- β-LiAl [Fd-3m], +1% uniaxial strain along [001]: WC calculated band-gap energy 0.00 eV; vs measured: unstrained LiAl (NaTl type, Fd-3m): band gap 0 eV (metallic, no gap)
- orthorhombic W4HfSi7 [Amm2], at p = 4 GPa: PBEsol electronic DOS in a window of about ±0.4 eV centered on the Fermi energy 0.172 states/eV per atom
- InAl2BSb4 [P3m1]: PBE formation energy from the elements 0.16 eV per atom
- CuFePt2F12 [P-1], -0.75% uniaxial strain along [100]: MACE-MPA-0 (machine-learned potential) volume 13.7 Å3/atom
- Hf3Zr2C5 [R-3m]: PBEsol a 3.275 angstrom, c lattice constant 40.11 angstrom, density 10.40 g/cm³, mean nearest-neighbour distance 2.313 angstrom, minimum first-shell distance around Zr 2.326 angstrom, maximum distance from Zr to its first-shell neighbors 2.330 angstrom
- monoclinic NaAuH2O2 [Pm]: SevenNet-l3i5 (machine-learned potential) (remark: doubtful: it relaxed to a cell whose proportions differ from the given one's by over 8%) formation energy from the elements -0.68 eV per atom
- TiVS4 [P-3m1], on the lattice of TiSnS4: r2SCAN+rVV10 net spin moment 0.17 μB/atom
- monoclinic ordered BiAsSe1.5Te1.5 [Cm], same cell size and shape as Bi2Sb2Se3Te3: PBE+D3(BJ) calculated band-gap energy 0.00 eV
- NbBSi2 [R3m]: PET-OMAD-S (machine-learned potential) volume 13.5 Å3/atom
- cubic HfNbC2 [Fd-3m]: MACE-MPA-0 (machine-learned potential) volume 11.9 Å3/atom
- cubic Sr2BiFeO6 [Fm-3m]: MACE-MPA-0 (machine-learned potential) (remark: not the ground state) volume 13.9 Å3/atom
- tetragonal ErCoAgB2 [I-4m2]: MACE-MPA-0 (machine-learned potential) lowest zone-center optical phonon frequency (negative if imaginary) 66.48 cm-1
- CrVP2 [Imm2]: SCAN electronic DOS in a window of about ±0.2 eV centered on the Fermi energy 0.576 states/eV per atom, average Fermi velocity 3.030 10⁵ m/s
- trigonal AlBNP [P3m1], same cell size and shape as AlBNAs: LDA calculated minimum direct band gap 1.064 eV
- hexagonal CoBC [P-6m2], at p = 1.5 GPa: PBE volume 7.7 Å3/atom
- monoclinic Li2MnFeO4 [P2], (001) plane strained biaxially by -1.5%: PBEsol maximum spin magnetic moment on a single atom 3.650 μ_B
- monoclinic thorium titanate (ThTi2O6) [C2/c], +1% uniaxial strain parallel to [010]: HSE06 calculated band-gap energy 4.91 eV
- GaAl3O6 [R3], -2% uniaxial strain along [0001]: PBE strain energy 4.423 meV per atom, tension-positive uniaxial stress -7.487 GPa
- In6P4SbAs [C2]: PET-MAD-S 1.6+D3(BJ) (machine-learned potential) volume 27.1 Å3/atom
- rhombohedral RuCoSi4 [R-3m], at p = 4 GPa: PBEsol a 3.715 angstrom, c lattice constant 20.08 angstrom, density 5.651 g/cm³, mean nearest-neighbour distance 2.287 angstrom, minimum first-shell distance around Ru 2.416 angstrom, maximum distance from Ru to its first-shell neighbors 2.520 angstrom
- monoclinic ordered Hf0.5Zr0.5O2 [P21], (010) plane strained biaxially by +1.5%: MACE-MPA-0 (machine-learned potential) volume 11.8 Å3/atom
- zirconium disulphide (ZrS2), 2D sheet: PET-OMAD-S+D3(BJ) (machine-learned potential) lowest zone-center optical phonon frequency (negative if imaginary) 154.1 cm-1
- ScTiTaO6 [P42nm]: LAK harmonic average of the effective mass of holes over crystal directions 2.215 m₀
- Bi2TaSe3 [P3m1]: PBE calculated band-gap energy 0.00 eV